Computed values

According to r²SCAN+rVV10, a surface Al atom (bonded to 9 Al, and to Cl of the adsorbate; 0.2 Å above the adsorbate-free surface's top heavy atom; one of 2 alike) beside intact adsorbed SiHCl3 on clean Al(111) surface (coverage 0.91 × 10¹⁴ cm⁻²) (remark: partly dissociated, with a bond stretched by over 18%; at best metastable, as a reacted form is lower) has a shortest Al–Al bond of 2.80 Å, a largest bonded Al–Al distance of 2.99 Å and a bond length between surface Al and adsorbate Cl of 2.31 Å.